DFT results

| Compound | System | Functional | Remark | Harmonic wavenumber [cm-1] |
|---|---|---|---|---|
| a-SiO2 (4.1 OH/nm²) | band of the torsion of OH bonded to Si (one mode per cell) at the reacting site before the step O-H* + SiMe3(NEt2) → O-SiMe2(NEt2)* + CH4, 1.5 nm² surface cell | DFT-PBEsol | such values missed their lab check in r2SCAN+rVV10; one small patch, and a learned potential made the glass; less sure, as it couples to atoms that were held | 566 |